When an excess La atom dissolved in P-doped SiO2 glass with P:Si of 1:8 (charge q = +2, EF − E_VBM = Eg/2, mean of the per-cell minimum-energy sites) is calculated with r2SCAN+rVV10 on r2SCAN geometries (remark: not checked against measurements; the glass is a bond-switching model; an electronic state is unsure), the solution energy referenced to bulk La is -1.38 eV and the solution energy (atomic La reference) is -5.60 eV.

When cubic NiAl [Pm3̄m] (pure shear stress on the (112) plane in the [1̄1̄1] direction) is calculated with r²SCAN (remark: not checked against measurements), the engineering shear strain at peak shear stress is 38.5 %.

When the aqueous cleavage of the Si-O bond of SiF2-O in the ring SiF2O(SiH2O) (a cluster model of strained SiO2) by water (in neat water with 3 additional explicit waters, associative route) is calculated with r2SCAN-D4/SMD//B3LYP-D4 (remark: this method missed its lab check; no saddle was found, so a constrained structure stands in for it; in ωB97M-V/SMD it lies below a neighboring minimum, so is no barrier from that side), the ΔG of TS1 for Si-O bond formation at 25 °C with respect to the separate reactants is 21.7 kJ/mol.

When an In atom (bonded to 5 O; to 6 O without the defect; 2.97 Å from the defect) at interstitial H (charge -1; as H on metal; nearest metals Ga at 1.5 Å, In at 3.0 Å, In at 3.0 Å, Ga at 3.1 Å and Ga at 3.2 Å) in amorphous In-Ga oxide (In:Ga = 1:2) is calculated with r²SCAN (remark: not checked against measurements; a learned potential made the glass; usually not the lowest form at this charge; without the cell's charged background, about 0.2 eV higher per unit of positive charge; with the core hole its sign may differ), the initial-state In 1s core-level binding energy shift relative to the In average in the defect-free film is 0.18 eV and the initial-state In 1s core-level binding energy shift relative to the same atom in the defect-free structure is 0.15 eV.

We ran PBE0-D3(BJ)//ωB97X-D3(BJ) on gaseous InBr3(NCMe) (name: (acetonitrile)tribromoindium) (remark: not checked against measurements) and found that its IP_vert is 9.42 eV, its adiabatic IP is 8.96 eV, its E(neutral) − E(anion) with both at the neutral equilibrium geometry is 0.39 eV, its AEA (anion consists of loosely bound fragments) is 2.12 eV and its VDE of the anion (dissociated into weakly bound fragments) is 3.78 eV.

We ran r2SCAN on r2SCAN+rVV10 geometries on one HCl molecule in amorphous sp²-bonded BN (at one cell's lowest site, centred 3.07 Å from the nearest atom of the undisturbed glass, closest contact H to N 1.77 Å) (remark: not checked against measurements; the glass is a bond-switching model; for the intact gas, which may also react with the glass) and found that its gas insertion energy E_ins (w.r.t. the free gas, negative for binding) is -0.27 eV.

When hexagonal GaN [P6₃mc] (wurtzite, uniaxial strain perpendicular to the (0001) plane, in-plane lattice parameters fixed) is calculated with RPBE, the true stress in tension at 15% strain is 22.8 GPa.

When the isolated neutral N–Tc diatomic system (lowest state found, impact parameter b = 0, vs. Ecm) is calculated with scalar-relativistic r2SCAN (remark: not checked against measurements), the distance of closest approach r0 at E = 1000 eV is 0.421 angstrom and the distance of closest approach r0 at E = 3000 eV is 0.2736 angstrom.

When the gas-phase dissociation Me2NNH2⁺ → CH3NNH2 + CH3⁺ (parent molecule: 1,1-dimethylhydrazine) is calculated with ωB97M-V//ωB97X-D3(BJ) (remark: not checked against measurements), the dissociation energy at 0 K is 5.24 eV.

When θ-CuAl₂ (112)[11̄0] symmetric tilt grain boundary containing interstitial N (areal solute density 1/0.83 nm⁻²) is calculated with GGA-PBEsol (remark: not checked against measurements), the ground-state-site segregation energy from an interstitial site in bulk CuAl₂ (negative if energetically favourable) is 0.04 eV.

We ran r2SCAN+rVV10 on the band of the bend of SiH bonded to three Si (2 modes per cell) at the reacting site after the step SiHCl3(g) → SiCl3* + H* (at the two atoms of one dimer (bare Si and bare Si)) on bare Si(001) slab with the (2×1) reconstruction (2.4 nm² supercell) (remark: the product may have lower forms) and found that its position of the band's lowest-lying mode in the harmonic approximation is 612 1/cm and its harmonic wave number of the uppermost mode in the band is 617 1/cm.

When a Ru interstitial defect in α-GeSe [Pnma] is calculated with r2SCAN+rVV10 with HSE06 band edges (remark: a lower state may be missing; a charge may not be stable), the E_ZPL (hole capture, initial charge -1) is 0.76 eV.